Computed values

[r2SCAN+D3(BJ)] ordered HfSe1.8Te0.2 [P3m1, trigonal], -1% equibiaxial strain in (0001): εzz (z normal to the (0001) plane) = 0.437 %
[hybrid DFT (HSE06)] delafossite ScCuO2 [R-3m, rhombohedral], +3% equibiaxial strain in (0001): εzz (z normal to the (0001) plane) = -1.502 %